Computed values

We ran RS-DDH on LaZnPO (R-3m, #166) and found that its theoretical maximum gap around the Fermi energy is 2.002 eV and its theoretical HOMO-LUMO gap is 2.002 eV. As measured, LaZnPO (P4/nmm) has a band gap of 1.5 eV (approximate).

When a Te atom occupying an I lattice site (site 1 of 2) in ordered Ba0.5Sr0.5TlI3 (R3, #146) (16.7% Te) is calculated with vdW-DF-cx, the theoretical maximum gap around the Fermi energy is 2.377 eV and the theoretical HOMO-LUMO gap is 0.000 eV.